trirutile MgTa₂O₆ by derived from HSE06, and from the study of self-trapping (r²SCAN, with the carrier's self-interaction removed), with any spin-orbit correction → computed band gap (including any spin-orbit correction) minus the self-trapped hole level depth 2.62 eV
scheelite-type BaWO₄ (I4₁/a, tetragonal) by derived from HSE06, and from the study of self-trapping (r²SCAN, with the carrier's self-interaction removed), with any spin-orbit correction → computed band gap (including any spin-orbit correction) minus the self-trapped hole level depth 4.08 eV